Simulation summary

Task: estimate the r2SCAN+rVV10 with HSE06 band edges result for tetragonal LuVO4(100) covered by scheelite-type HfGeO4(112).
Answer: valence offset (film less substrate) 0.195 eV and conduction offset (film less substrate) 2.02 eV

Task: estimate the r2SCAN+rVV10 result for orthorhombic SrZrO3(001) grown on cubic TiCoSb(110).
Answer: work of separation 2.25 J/m², shortest distance across 1.87 Å and interface dipole -1.34 eV

Q: What does HSE06 with spin–orbit coupling give for the AlAs–GaAs1−xPx (x = 0.4375) heterointerface, (001) orientation, at the in-plane lattice constant of GaAs0.8125P0.1875?
A: The electron barrier from the first layer into the second is 0.269 eV, the hole barrier from the first layer into the second is -0.395 eV, the theoretical first layer's gap is 1.91 eV and the theoretical second layer's gap is 1.78 eV.

Task: estimate the r2SCAN+rVV10 result for TaN(11-20) (P-6m2) grown on monoclinic ScAl3N4(010) [wurtzite (11-20)], lattice match 2 (remark: this method failed a lab check: work of separation).
Answer: work of separation 3.19 J/m²

Task: estimate the r2SCAN+rVV10 with HSE06 band edges result for P-3m1 Mg3Sb2(0001) on P-3m1 Sm2O2Se(01-11) (remark: 4f levels left out).
Answer: valence offset (film less substrate) 1.89 eV and conduction offset (film less substrate) -0.563 eV

Q: What does r2SCAN+rVV10 give for cubic PtP2(110) grown on cubic BeS(110)?
A: The work of separation is 1.03 J/m², the shortest distance across is 2.13 Å and the interface dipole is 0.0160 eV.

Task: estimate the r2SCAN+rVV10 with HSE06 band edges result for ZrS2 on MoSeTe (remark: unreliable, as it has next to no gap).
Answer: electron barrier from the lower sheet into the upper -1.22 eV

Task: estimate the r2SCAN+rVV10 result for hexagonal Sc5Si3(10-10) grown on hexagonal Cr2AlC(0001).
Answer: work of separation 4.24 J/m², shortest distance across 2.29 Å and contact potential -0.0917 eV